First-principles data

cubic PtAl2 in #225, free-standing wire, 0.56 nm across and running along [110],, 6-atom Al4Pt2 repeat unit | PBEsol on rescaled r2SCAN geometries (remark: partly reconstructed from the ideal cut) | density of states at the Fermi level 0.702 states/(eV atom)